Calculated properties

formula, symmetry, functional, estimated energy of Eu²⁺'s lowest 4f-5d absorption [eV]
SrCa2(OH)F5, R-3m, "r2SCAN+U ΔSCF, scaled to measurement", 2.88